AgCu$_5$ (P4/mmm)
functional: SCAN+rVV10
formation energy: 0.1 eV/atom

GaBP$_2$ (P$\bar{4}$m2)
functional: DFT-PBEsol
bulk modulus: 118 GPa

rutile vanadium dioxide (P4$_2$/mnm), at p = 10 GPa
functional: DFT-PBEsol
lowest optical phonon at the zone centre (negative if imaginary): -208.4 cm⁻¹

1T-hafnium diselenide, under uniaxial strain of -1.5% in the [11$\bar{2}$0] direction
functional: r2SCAN+D3(BJ)
volume: 25 Å³/atom

BaCaIn2AsP (C2/m), on the lattice of BaCaAg2AsP
functional: DFT (r2SCAN)
lowest optical phonon at the zone centre (negative if imaginary): 16.26 cm⁻¹

Lu3ScB8 (P6/mmm)
functional: PET-OMat-S (machine-learned potential)
formation energy: -0.7 eV/atom

BeAg2SnTe4 (I-42m)
functional: PET-OMAD-S (machine-learned potential)
formation energy: -0.1 eV/atom

Ra2ZrSnO6 (Fm-3m)
functional: DFT-PBEsol
mean electron effective mass: 0.45 m_e